Computed values

- GeSc₂SeTe₃(0 1 0) (Imm2, #44), 8.8 Å thick: BLYP electron affinity 3.71 eV